DFT results

In in place of one Ni atom 1.7 Å below the ferromagnetic Ni(100) surface; BEEF-vdW on rescaled rev-vdW-DF2 geometries (remark: the same calculation in rev-vdW-DF2 missed its lab check on pure metals); formation energy of substitutional In on the Ni site relative to InH3(g) − 3/2 H2(g) and ferromagnetic Ni(s) -1.66 eV; segregation energy relative to the equivalent site 5.2 Å below the surface (negative if this site is favored) 0.07 eV
single W adatom on the Ta(110) surface whose outermost layer is one-quarter Ni; GGA-PBEsol (remark: the adatom is metastable, as it's lower once it enters or rearranges the surface; the added element's arrangement is assumed); energy change for site exchange with a surface atom -1.316 eV
gas-phase dissociative ionization e⁻ + V(NMe2)3 → V(NMe2)2 + NMe2⁺ (rearranged) + 2 e⁻; PBE0-D3(BJ)//ωB97X-D3(BJ) (remark: not checked against measurements); E_th (thermochemical, 0 K) 8.86 eV
ZrSiO4 in I41/amd, La on Zr's site next to N on O's site, charge +1, spin 1/2, about C1 symmetry, nucleus: Si with 3 O at 1.59 to 1.60 Å and 1 N at 1.81 Å, 1.81 Å from the atom with the most spin; PBEsol on HSE06 geometries (remark: a lower, rearranged state exists; the isotropic part lacks core polarization); ²⁹Si a_iso -0.81 MHz; anisotropic HF interaction constant b for ²⁹Si (defined by A∥ = a + 2b) -2.91 MHz
(0001) face of hexagonal-phase La2O3 after hydroxylation, with OH at an areal density of 10.0 nm⁻², F atom (in ClF, which has no bond to the surface; bonded to Cl) of reacted ClF3 (split into ClF2 (on La) and F (on La)), coverage 0.83 per nm²; r²SCAN ΔSCF on r²SCAN+rVV10 geometries (remark: not checked against measurements; one of several forms of this termination; the surface is metastable, as it has a lower form; other products may be lower; a little less sure, as it converged slowly); ΔBE F 1s vs. gaseous ClF3 reference averaged over 3 F atoms bonded to Cl -4.54 eV; core-hole screening (final-state) term of the F 1s shift relative to F bonded to Cl in gaseous ClF3, a 3-atom average -1.68 eV
α-cristobalite SiO2(101) with 4.9 single silanols per nm², band of the Si-O stretch of OH bonded to Hf and Si (one mode per cell) at the reacting site before the step O-HfCl3* + N2H4 → O-HfCl2(NHNH2)* + HCl (earlier: HfCl4 binds at O-H and loses Cl as HCl), 1.6 nm² cell; r²SCAN+rVV10 (remark: not checked against measurements; less sure, as it couples to atoms that were held); I_IR per cell (E ⊥ surface) 30 km/mol
reaction Rh(EtCp)(cod)* + O* → Rh(cyclo[CH2CH2CHCHCH2CHCHCH])(EtCp)* + OH* on Rh(111), cod: 1,5-cyclooctadiene; harmonic transition-state theory on optB88-vdW//rev-vdW-DF2 (remark: the same calculation in rev-vdW-DF2 missed its lab check on barriers; an adsorbate's ring lies on the surface, and has nearly left its metal); base-10 logarithm of the per-site reverse rate constant in s⁻¹ at 300 °C and unit coverages -9.6
single titanium adatom on a bare ZrN(100) surface; transition-state theory on rev-vdW-DF2 with r²SCAN+rVV10's prefactor (remark: the same calculation in r2SCAN+rVV10 missed its lab check on barriers; the program warned about an electronic state); adatom hop rate per path along the easy diffusion direction at 25 °C 0.0042 s⁻¹; adatom hop rate per path along the easy diffusion direction at 100 °C 4.1 s⁻¹; adatom hop rate per path along the easy diffusion direction at 250 °C 10000 s⁻¹; adatom hop rate per path along the easy diffusion direction at 400 °C 790000 s⁻¹
tungsten silicide WSi2 in I4/mmm, vanadium diffusion via vacancies, on W's site, paired with a vacancy of W; r²SCAN; Bader atomic charge of vanadium in the transition-state configuration 0.84 e; V magnetic moment at the saddle point 0 μ_B; defect relaxation volume in the saddle-point configuration 5.7 Å³; minimum V-Si distance at the transition state 2.42 Å
rutile SnO2, In-for-Sn substitution, charge 0, spin 1/2, about Cs symmetry; PBEsol on HSE06 geometries; spin population summed over all In atoms 0.00 electrons; spin population summed over all O atoms 1.03 electrons; spin population summed over all Sn atoms -0.03 electrons
an O vacancy with added H near the interface of SiO2 on Si(001), 1.1 Å into the amorphous SiO2 from interface 1; r²SCAN (remark: one site in one model; not checked against measurements); dissociation energy for release of a free H atom, defect charge q = +1 in both initial and final states 4.16 eV; dissociation energy for release of a free H atom, defect charge q = 0 in both initial and final states 1.04 eV; BE relative to gas-phase atomic H (E_F − E_V = 0 in Si, positive = favorable binding) 2.12 eV; E_bind (isolated H atom reference, E_F = E_V + E_g/2 of Si, > 0 if bound) 1.74 eV; binding energy relative to an isolated H atom with the Fermi level at the Si conduction band minimum (positive = bound) 1.36 eV
W-O bond breaking by OH⁻(aq) in WO3 modeled as a WO2(OH)-OWO2OH cluster, 4 further explicit waters, etchant at 1 mol/L, hydrolysis; PBE0-D3(BJ)/SMD//B3LYP-D4 (remark: this method missed its lab check; includes the metal's uptake of water; the metal may hold too few waters; forms with a further bridge, which can be much lower, were left out); Gibbs energy of activation Δ‡G from separated reactants (tungsten–oxygen bond cleavage, T = 25 °C) -72.4 kJ/mol
amorphous In-Ga-Zn oxide (In:Ga:Zn = 2:1:3), O atom (bonded to 2 In and 2 Zn; 2.54 Å from the defect) at two interstitial H from a split H2 (charge 0; as one H on metal and a hydroxyl; the metals nearest to either H are Zn at 1.7 Å, Zn at 1.8 Å, Zn at 2.2 Å, In at 2.6 Å and In at 2.8 Å); r²SCAN (remark: such values missed their lab check; a learned potential made the glass); nuclear quadrupole coupling constant C_Q of ¹⁷O 1.91 MHz; asymmetry parameter η of the electric field gradient tensor 0.64
N_O point defect close to the interface of amorphous HfO2 on amorphous In3GaZn2O8, 2.6 Å into the amorphous In3GaZn2O8 from interface 1; HSE (remark: one site in one model; the glass itself may hold the carrier; includes a wider rearrangement of the stack; its depth differs with its charge; this method missed its lab check); (+5/+4) charge transition level above the VBM of amorphous In3GaZn2O8 1.74 eV; (+4/-1) charge transition level above the VBM of amorphous In3GaZn2O8 1.79 eV
beta-Ga2O3 in C2/m, Be-for-Ga substitution complexed with a Ti-for-Ga substitution, charge +1, spin 1/2, on the Ga site with 4 O at a mean 1.84 Å and the Ga site with 6 O at a mean 2.00 Å, about Cs symmetry, nucleus: Ga with 4 O at 1.82 to 1.86 Å, 3.24 Å from the atom with the most spin; DD-PBE0 on HSE06 geometries; ⁶⁹Ga quadrupolar coupling constant C_Q -16.5 MHz; site spin magnetisation (Voronoi-cell integration) -0.001 electrons
gallium antimonide GaSb in F-43m, under a constant hydrostatic pressure of 8 GPa, in tension along [111], other stresses relaxed, stress and strain counted from the hydrostatic state; r²SCAN; volume strain ε_V in tension at ε = 15% 8.2 %; volume strain ε_V in tension at ε = 17.5% 9.5 %; volume strain ε_V in tension at ε = 20% 9.9 %; volume strain ε_V in tension at ε = 22.5% 10.5 %; volume strain ε_V in tension at ε = 25% 9.8 %